With PBEsol+DMFT, we obtain for a vanadium atom occupying a Co lattice site in χ-WCo$_3$ (1 in every 18 substituted) a largest local d moment surviving at long times in the paramagnet of 0.743 μB and a highest instantaneous on-site magnetic moment of the d electrons of 1.920 μB.
With PBEsol+DMFT, we obtain for Si substituting for Al (next to 9 Al and 3 Co) in CoCu2Al2 (R3m) (1 in 14) a largest local d moment surviving at long times in the paramagnet of 0.478 μB and a highest instantaneous on-site magnetic moment of the d electrons of 1.503 μB.
Calculations on a neutral vacancy on the Cr sublattice (V$_{\mathrm{Cr}}$) in trigonal W$_2$CrSe$_4$Te$_2$ (No. 156) (36-atom supercell) with PBEsol+DMFT yield a largest local d moment surviving at long times in the paramagnet of 2.714 μB and a highest instantaneous on-site magnetic moment of the d electrons of 3.113 μB.
Calculations on orthorhombic MnPt$_3$Cu (No. 63) with PBEsol+DMFT (remark: not the ground state) yield a largest local d moment surviving at long times in the paramagnet of 3.864 μB and a highest instantaneous on-site magnetic moment of the d electrons of 3.984 μB.
With PBEsol+DMFT, we obtain for tetragonal Mn$_3$RuIn$_4$Sn$_4$ (No. 75) a largest local d moment surviving at long times in the paramagnet of 3.023 μB and a highest instantaneous on-site magnetic moment of the d electrons of 3.278 μB.
Calculations on the tetragonal Fe$_2$IrAl$_3$(110) surface (No. 123) (film thickness 8.2 Å) with PBEsol+DMFT yield a largest local d moment surviving at long times in the paramagnet of 1.708 μB, a highest instantaneous on-site magnetic moment of the d electrons of 2.210 μB and a mass enhancement factor of 2.879.
With PBEsol+DMFT, we obtain for hexagonal CoNi$_7$ (No. 187) a largest local d moment surviving at long times in the paramagnet of 1.293 μB and a highest instantaneous on-site magnetic moment of the d electrons of 1.764 μB.
Calculations on a neutral vacancy on the Nb sublattice (V$_{\mathrm{Nb}}$) (site 4 of 4) in monoclinic Ta$_2$Nb$_4$As$_3$P$_3$ (No. 8) (36-atom supercell) with PBEsol+DMFT yield a largest local d moment surviving at long times in the paramagnet of 0.129 μB and a highest instantaneous on-site magnetic moment of the d electrons of 1.724 μB.
Calculations on Hf3Ti2In (Cmmm) with PBEsol+DMFT yield a largest local d moment surviving at long times in the paramagnet of 0.242 μB, a highest instantaneous on-site magnetic moment of the d electrons of 1.650 μB and a mass enhancement factor of 1.121.
Calculations on an As atom occupying a Ni lattice site (As$_{\mathrm{Ni}}$) in CuAu-type NiPt (6.25% As substitution) with PBEsol+DMFT yield a largest local d moment surviving at long times in the paramagnet of 0.380 μB and a highest instantaneous on-site magnetic moment of the d electrons of 1.067 μB.
With PBEsol+DMFT, we obtain for the tetragonal TiNb$_2$Ga$_4$(101) surface (No. 139) (film thickness 8.4 Å) a largest local d moment surviving at long times in the paramagnet of 0.217 μB, a highest instantaneous on-site magnetic moment of the d electrons of 1.773 μB and a mass enhancement factor of 1.173.
With PBEsol+DMFT, we obtain for cubic SrCdNi$_6$O$_8$ (No. 200) a largest local d moment surviving at long times in the paramagnet of 1.815 μB and a highest instantaneous on-site magnetic moment of the d electrons of 1.870 μB.